1. HfZrTa2O9 in C2/m: HSE06 lattice thermal conductivity (LTC) along the highest-LTC direction, HSE06-BTE, 300 K 6.61 W/(m·K)
2. CoBe3Se4 in P-43m, temperature: 300: HSE06 (remark: without scattering by spins) lattice thermal conductivity (LTC) along the highest-LTC direction, HSE06-BTE, 300 K 39.36 W/(m·K), isotopically pure mean κL at room temperature (HSE06, BTE) 46.23 W/(m·K), BTE-calculated a-axis lattice thermal conductivity κL at room temperature at the HSE06 level 39.36 W/(m·K), κL along b at room temperature (BTE, HSE06) 39.36 W/(m·K), lattice thermal conductivity along the c axis at room temperature (BTE, HSE06) 39.36 W/(m·K)
3. Co2FeAu3O6 in C2/m, temperature: 300: HSE06 (remark: without scattering by spins, k-mesh untested) lattice thermal conductivity (LTC) along the highest-LTC direction, HSE06-BTE, 300 K 34.55 W/(m·K), isotopically pure mean κL at room temperature (HSE06, BTE) 27.97 W/(m·K), BTE-calculated a-axis lattice thermal conductivity κL at room temperature at the HSE06 level 24.81 W/(m·K), κL along b at room temperature (BTE, HSE06) 24.41 W/(m·K), lattice thermal conductivity along the c axis at room temperature (BTE, HSE06) 33.87 W/(m·K)
4. SnGeSi2 in I-42d, temperature: 300: HSE06 lattice thermal conductivity (LTC) along the highest-LTC direction, HSE06-BTE, 300 K 59.05 W/(m·K), isotopically pure mean κL at room temperature (HSE06, BTE) 72.97 W/(m·K), 4-phonon scattering normalised by total scattering for heat-transporting modes at room temperature (phonon Boltzmann equation, HSE06 hybrid DFT) 9.7 %, phonon mean free path at which the normalized cumulative κL reaches 0.5 (BTE with HSE06, T = 300 K) 702.6 nm, BTE-calculated a-axis lattice thermal conductivity κL at room temperature at the HSE06 level 59.05 W/(m·K), κL along b at room temperature (BTE, HSE06) 59.05 W/(m·K)
5. UHg3O6 in R-3, temperature: 300: HSE06 lattice thermal conductivity (LTC) along the highest-LTC direction, HSE06-BTE, 300 K 1.44 W/(m·K), isotopically pure mean κL at room temperature (HSE06, BTE) 1.28 W/(m·K), 4-phonon scattering normalised by total scattering for heat-transporting modes at room temperature (phonon Boltzmann equation, HSE06 hybrid DFT) 18.5 %, phonon mean free path at which the normalized cumulative κL reaches 0.5 (BTE with HSE06, T = 300 K) 5.6 nm, BTE-calculated a-axis lattice thermal conductivity κL at room temperature at the HSE06 level 1.44 W/(m·K), κL along b at room temperature (BTE, HSE06) 1.44 W/(m·K)
6. AlCuSi2As4 in Pc, temperature: 300: HSE06 lattice thermal conductivity (LTC) along the highest-LTC direction, HSE06-BTE, 300 K 22.97 W/(m·K), isotopically pure mean κL at room temperature (HSE06, BTE) 22.76 W/(m·K), 4-phonon scattering normalised by total scattering for heat-transporting modes at room temperature (phonon Boltzmann equation, HSE06 hybrid DFT) 10.0 %, phonon mean free path at which the normalized cumulative κL reaches 0.5 (BTE with HSE06, T = 300 K) 372.0 nm, BTE-calculated a-axis lattice thermal conductivity κL at room temperature at the HSE06 level 22.89 W/(m·K), κL along b at room temperature (BTE, HSE06) 21.95 W/(m·K)
7. BiTlO3 in R3c, temperature: 300: HSE06 lattice thermal conductivity (LTC) along the highest-LTC direction, HSE06-BTE, 300 K 2.41 W/(m·K), isotopically pure mean κL at room temperature (HSE06, BTE) 2.33 W/(m·K), 4-phonon scattering normalised by total scattering for heat-transporting modes at room temperature (phonon Boltzmann equation, HSE06 hybrid DFT) 12.6 %, phonon mean free path at which the normalized cumulative κL reaches 0.5 (BTE with HSE06, T = 300 K) 15.8 nm, BTE-calculated a-axis lattice thermal conductivity κL at room temperature at the HSE06 level 2.41 W/(m·K), κL along b at room temperature (BTE, HSE06) 2.41 W/(m·K)
8. WBO3 in R-3c, temperature: 300, grain: 20: HSE06 (remark: without scattering by spins) lattice thermal conductivity (LTC) along the highest-LTC direction, HSE06-BTE, 300 K 28.73 W/(m·K), isotopically pure mean κL at room temperature (HSE06, BTE) 29.11 W/(m·K), BTE-calculated a-axis lattice thermal conductivity κL at room temperature at the HSE06 level 28.73 W/(m·K), κL along b at room temperature (BTE, HSE06) 28.73 W/(m·K), lattice thermal conductivity along the c axis at room temperature (BTE, HSE06) 28.29 W/(m·K)
9. WAlO4 in C2/m, temperature: 300: HSE06 lattice thermal conductivity (LTC) along the highest-LTC direction, HSE06-BTE, 300 K 44.39 W/(m·K), isotopically pure mean κL at room temperature (HSE06, BTE) 32.09 W/(m·K), 4-phonon scattering normalised by total scattering for heat-transporting modes at room temperature (phonon Boltzmann equation, HSE06 hybrid DFT) 2.6 %, phonon mean free path at which the normalized cumulative κL reaches 0.5 (BTE with HSE06, T = 300 K) 69.7 nm, BTE-calculated a-axis lattice thermal conductivity κL at room temperature at the HSE06 level 24.49 W/(m·K), κL along b at room temperature (BTE, HSE06) 44.39 W/(m·K)
10. TaSbO5 in Cc, temperature: 300: HSE06 lattice thermal conductivity (LTC) along the highest-LTC direction, HSE06-BTE, 300 K 17.96 W/(m·K), isotopically pure mean κL at room temperature (HSE06, BTE) 13.81 W/(m·K), 4-phonon scattering normalised by total scattering for heat-transporting modes at room temperature (phonon Boltzmann equation, HSE06 hybrid DFT) 3.0 %, phonon mean free path at which the normalized cumulative κL reaches 0.5 (BTE with HSE06, T = 300 K) 79.4 nm, BTE-calculated a-axis lattice thermal conductivity κL at room temperature at the HSE06 level 10.02 W/(m·K), κL along b at room temperature (BTE, HSE06) 14.16 W/(m·K)